r2SCAN+rVV10 run on fluorinated (-111) face of monoclinic-phase HfO2 carrying 18.3 fluorine atoms per square nanometer, Cl atom (bonded to Ti, and to Hf of the surface) of intact adsorbed TiCl4, coverage 0.76 per nm² (remark: the surface is metastable, as it has a lower form; partly dissociated, with a bond stretched by over 18%; a bond of the surface opens) finished: length of the Cl–Ti bond = 2.73 Å, chlorine–hafnium bond distance to the surface = 2.46 Å, perpendicular height above the outermost heavy atom of the adsorbate-free substrate = 0.2 Å